Simulation summary

[r2SCANh] monoclinic bismuth titanium oxide Bi2Ti2O7 [Cc]: calculated min. direct gap = 3.82 eV, calculated SOC-corrected band gap = 3.43 eV, density = 7.30 g/cm³, decomposition energy (negative if stable) = 19 meV atom⁻¹; vs measured: Bi2Ti2O7 (Fd-3m): band gap 3.0 eV, band gap 2.9 eV (powder)
[hybrid DFT (HSE06)] trigonal Ge1 La1 O6 Sb1 [P312]: calculated min. direct gap = 5.80 eV, density = 6.00 g/cm³, decomposition energy (negative if stable) = -42 meV atom⁻¹
[hybrid DFT (HSE06)] HgGa2SiP4 [Pmn21]: calculated min. direct gap = 2.08 eV, calculated SOC-corrected band gap = 2.06 eV, density = 4.92 g/cm³, decomposition energy (negative if stable) = 6 meV atom⁻¹
[hybrid DFT (HSE06)] wurtzite-kesterite Cu2ZnSiS4: calculated min. direct gap = 3.05 eV, density = 3.94 g/cm³, decomposition energy (negative if stable) = -27 meV atom⁻¹; vs measured: Cu2ZnSiS4 (wurtz-stannite, Pmn21): smallest direct gap 3.39 eV (single crystal, E perpendicular to c, extrapolated to 0 K, piezoreflectance); Cu2ZnSiS4 (α, orthorhombic): density 3.964 g/cm³ (X-ray density)
[r2SCAN+rVV10] cubic Na3 Sb1 Se3 [P213]: calculated min. direct gap = 2.38 eV
[hybrid DFT (HSE06)] tetragonal magnesium mercury telluride Mg2HgTe3 [I-4m2]: calculated min. direct gap = 1.81 eV
[r2SCANh] CaGa2O4 [Pna21]: calculated min. direct gap = 4.69 eV, density = 4.46 g/cm³, decomposition energy (negative if stable) = -2 meV atom⁻¹
[hybrid DFT (HSE06)] orthorhombic indium hafnium oxide In2HfO5 [Pnma]: calculated min. direct gap = 3.19 eV, density = 7.93 g/cm³, decomposition energy (negative if stable) = 117 meV atom⁻¹
[hybrid DFT (HSE06)] orthorhombic Ga1 Ge1 Na1 O4 [Pnma]: calculated min. direct gap = 4.64 eV, calculated SOC-corrected band gap = 4.64 eV, density = 5.27 g/cm³, decomposition energy (negative if stable) = 80 meV atom⁻¹
[hybrid DFT (HSE06)] tetragonal Ag2 O4 Si1 Zn1 [I-4]: calculated min. direct gap = 2.53 eV
[hybrid DFT (HSE06)] AgScSe2 [I41/amd]: calculated min. direct gap = 2.05 eV
[hybrid DFT (HSE06)] cubic lutetium gold antimonide Lu3Au3Sb4 [I-43d]: calculated min. direct gap = 1.18 eV, calculated SOC-corrected band gap = 0.92 eV
[hybrid DFT (HSE06)] Sr2Ge [Fm-3m]: calculated min. direct gap = 0.76 eV
[hybrid DFT (HSE06)] orthorhombic zirconium iodide ZrI3 [Pmmn]: calculated min. direct gap = 1.00 eV, calculated SOC-corrected band gap = 0.79 eV
[hybrid DFT (HSE06)] monoclinic Al4 S5 Se1 [C2]: calculated min. direct gap = 3.36 eV, calculated SOC-corrected band gap = 3.06 eV, density = 3.27 g/cm³, decomposition energy (negative if stable) = 56 meV atom⁻¹
[hybrid DFT (HSE06)] tetragonal lead zirconium titanium oxide Pb2ZrTiO6 [P4mm]: calculated min. direct gap = 3.97 eV, calculated SOC-corrected band gap = 3.19 eV, density = 7.81 g/cm³, decomposition energy (negative if stable) = 29 meV atom⁻¹
[hybrid DFT (HSE06)] BaLaAlO4 [P212121]: calculated min. direct gap = 6.07 eV
[hybrid DFT (HSE06)] monoclinic platinum hafnium oxide PtHfO4 [P2/c]: calculated min. direct gap = 2.97 eV
[hybrid DFT (HSE06)] Sr8Sb4SeS [I-4]: calculated min. direct gap = 1.70 eV
[hybrid DFT (HSE06)] SrZn2TiTaN5 [Cc]: calculated min. direct gap = 3.74 eV, calculated SOC-corrected band gap = 3.67 eV, density = 5.86 g/cm³, decomposition energy (negative if stable) = 69 meV atom⁻¹
[hybrid DFT (HSE06)] Cd2GeSiP4 [I-4]: calculated min. direct gap = 2.08 eV
[hybrid DFT (HSE06)] orthorhombic Al1 As3 Au1 Li3 Zn1 [C2221]: calculated min. direct gap = 1.06 eV, density = 5.58 g/cm³, decomposition energy (negative if stable) = 28 meV atom⁻¹
[hybrid DFT (HSE06)] rhombohedral Ge1 In1 Se3 [R-3]: calculated min. direct gap = 1.82 eV
[hybrid DFT (HSE06)] CdBeS2 [I-42d]: calculated min. direct gap = 3.55 eV, calculated SOC-corrected band gap = 3.54 eV, density = 4.06 g/cm³, decomposition energy (negative if stable) = 45 meV atom⁻¹